Computed values

compound	system	functional	theoretical shear strength [GPa]	critical shear strain γ_c at peak stress [%]
Cu2FeO5B ludwigite	plane: (0 1 0), along: 1 0 0	r2SCAN+U	7.1	19